Computed values

1. TiNbO4 (I41md): r²SCAN+U elastic tensor component C11 447 GPa, elastic tensor component C12 38.9 GPa, elastic tensor component C13 144 GPa, elastic tensor component C33 307 GPa, elastic tensor component C44 91.7 GPa, elastic tensor component C66 43.4 GPa
2. kesterite Cu2ZnSiSe4: r²SCAN elastic tensor component C16 -0.6 GPa
3. AgV6O15 (Cm, no. 8): r²SCAN+U elastic tensor component C46 -5.8 GPa
4. Sc2PdGe3 (Cm, no. 8): r²SCAN elastic tensor component C46 -21.2 GPa